Simulation summary

compound  symmetry  system  theory  remark  highest phonon wavenumber at q = 0 (without LO–TO splitting) [cm^-1]
ZrYF6  Fm-3m  uniaxial [110] strain of +0.5%  r2SCAN  without LO-TO splitting  530